| compound | space group | method | volume per atom [Å^3/atom] |
|---|---|---|---|
| Sc4AsS4 | I4/m | r2SCAN | 20.2 |
| thortveitite-type Ca2As2O7 | C2/m | PBE0 | 14.5 |